Computed values

| formula | symmetry | system | theory | remark | result |
|---|---|---|---|---|---|
| LiNbO3-type ZnTiO₃ | R3c, No. 161 | under uniaxial strain of -4.5% in the [0001] direction | DFT-PBEsol | without LO-TO splitting | maximum zone-center phonon frequency (no LO-TO splitting) 776 1/cm |
| Nb₃Al₅ | Fmm2, No. 42 | - | DFT-PBEsol | - | ρ(300 K) 123.6 uOhm cm |